According to MACE-MPA-0 (machine-learned potential), Ti$_{3}$SrBa$_{2}$O$_{9}$ in P4/mmm, #123 (-1% uniaxial strain parallel to [001]) has a strain-induced change in total energy of 0.959 meV atom⁻¹ and a longitudinal stress in uniaxial tension (+) or compression (−) of -2.433 GPa.
According to SevenNet-0 (machine-learned potential), In3ScO6 in R3 (+1.5% shear strain between [1-100] and [11-20]) has a strain-induced change in total energy of 0.520 meV atom⁻¹ and a τ of 0.857 GPa.